First-principles data

Formula & Space group & Method & Result & observed \\
\hline
cubic strontium tantalum chloride SrTa$_2$Cl$_{12}$ & Pa-3, No. 205 & r2SCAN+rVV10 & mass per unit volume 3.55 g/cc; energy relative to competing phases 46 meV atom⁻¹; E$_{coh}$ per atom 4.16 eV per atom & - \\
bartelkeite (PbFeGe$_3$O$_7$(OH)$_2$·H$_2$O) & - & r2SCAN+U & mass per unit volume 5.31 g/cc; energy relative to competing phases -15 meV atom⁻¹ & - \\
hexagonal BrNbSe & P6$_3$mc, No. 186 & r2SCAN+D4 & mass per unit volume 6.14 g/cc; energy relative to competing phases 45 meV atom⁻¹ & - \\
NdGaSb2 & C2221 & r2SCAN+rVV10 & mass per unit volume 7.16 g/cc; energy relative to competing phases 42 meV atom⁻¹; N(E$_F$) 0.21 per eV per atom & NdGaSb2 (tetragonal, I41/amd): density 7.209 g/cm³ (single crystal, calculated from X-ray cell) \\